DFT results

monoclinic HfO2 (P21/c), As on Hf's site, net spin 1 μB at charge -4 and 0 μB at charge -5; DD-r2SCAN (remark: it has rearranged away from the named sites; one charge is never the lowest (negative U); such values missed their lab check); vertical emission energy for radiative electron capture at charge state -4 0.58 eV; vertical absorption energy for exciting an electron from the defect at charge -5 to the conduction band 2.37 eV
gallium mononitride, $\mathrm{Si_{N}}$ center, total magnetization (μB): 2 for q = +1, 1 for q = 0; r²SCAN (remark: one charge is never the lowest (negative U); the same atoms are lower as another defect; such energies were too low in their lab check); vertical emission energy for radiative electron capture at charge state +1 1.17 eV; vertical absorption energy for exciting an electron from the defect at charge 0 to the conduction band 2.09 eV; vertical transition energy for radiative hole capture, initial charge state 0 0.28 eV; vertical valence-band-to-defect transition energy, initial charge +1 1.20 eV
beta-trisilicon tetranitride (P6$_{3}$/m), $\mathrm{N_{Si}}$ center, μ$_{tot}$(q = 0) = 1 μB, μ$_{tot}$(q = -1) = 0 μB, q = -1 in a metastable atomic configuration; DD-r2SCAN (remark: such values missed their lab check); vertical emission energy for radiative electron capture at charge state 0 3.36 eV; vertical absorption energy for exciting an electron from the defect at charge -1 to the conduction band 4.83 eV; vertical transition energy for radiative hole capture, initial charge state -1 2.12 eV; vertical valence-band-to-defect transition energy, initial charge 0 3.59 eV
low quartz (silicon(IV) oxide), $\mathrm{H_{i}}$–$\mathrm{As_{Si}}$ center, μ$_{tot}$(q = +1) = 1 μB, μ$_{tot}$(q = 0) = 0 μB, q = +1 in a metastable atomic configuration; HISS (remark: it has rearranged away from the named sites; one charge is never the lowest (negative U); such values missed their lab check); vertical emission energy for radiative electron capture at charge state +1 5.03 eV; vertical absorption energy for exciting an electron from the defect at charge 0 to the conduction band 8.37 eV; vertical transition energy for radiative hole capture, initial charge state 0 0.60 eV; vertical valence-band-to-defect transition energy, initial charge +1 3.94 eV
diamond-cubic Ge (Fd-3m), Cu on Ge's site, net spin 2 μB at charge -1 and 1 μB at charge -2; r²SCAN (remark: the spin is unsure; depends on the cell's size; such energies were too low in their lab check); vertical emission energy for radiative electron capture at charge state -1 0.11 eV; vertical absorption energy for exciting an electron from the defect at charge -2 to the conduction band 0.17 eV; vertical transition energy for radiative hole capture, initial charge state -2 0.27 eV; vertical valence-band-to-defect transition energy, initial charge -1 0.33 eV
diamond (carbon), $\mathrm{F_{C}}$ center, total magnetization (μB): 0 for q = +1, 1 for q = 0; r²SCAN (remark: such energies were too low in their lab check); vertical emission energy for radiative electron capture at charge state +1 3.38 eV; vertical absorption energy for exciting an electron from the defect at charge 0 to the conduction band 3.64 eV; vertical transition energy for radiative hole capture, initial charge state 0 0.72 eV; vertical valence-band-to-defect transition energy, initial charge +1 0.98 eV
aluminium nitride, $\mathrm{B_{Al}}$ center, total magnetization (μB): 1 for q = +1, 0 for q = 0; r²SCAN (remark: such energies were too low in their lab check); vertical emission energy for radiative electron capture at charge state +1 3.47 eV; vertical valence-band-to-defect transition energy, initial charge +1 1.44 eV
alpha-aluminum(III) oxide, $\mathrm{Ru_{i}}$ center, μ$_{tot}$(q = +3) = 1 μB, μ$_{tot}$(q = +2) = 0 μB, q = +3 in a metastable atomic configuration; r²SCAN (remark: such energies were too low in their lab check); vertical emission energy for radiative electron capture at charge state +3 5.02 eV; vertical absorption energy for exciting an electron from the defect at charge +2 to the conduction band 7.11 eV; vertical valence-band-to-defect transition energy, initial charge +3 2.13 eV